Calculated properties

Q: What does DFT-LDA give for TaW<sub>2</sub> in I4/mmm, No. 139?
A: The electronic density of states near the Fermi level (within about 0.2 eV) is 0.360 states/eV per atom, the mean carrier speed at the Fermi energy is 8.815 10⁵ m/s, the isotropically averaged Drude plasma energy is 7.202 eV, the ab-plane unscreened plasma frequency is 7.390 eV, the bare c-axis plasma frequency ω<sub>p</sub>,c is 6.811 eV and the product of resistivity and electron mean free path, averaged over directions is 9.266 10⁻¹⁶ Ω m².

Q: What does GGA-PBEsol give for Rh<sub>2</sub>CuAl in P4/mmm, No. 123?
A: The bulk elastic modulus is 219 GPa.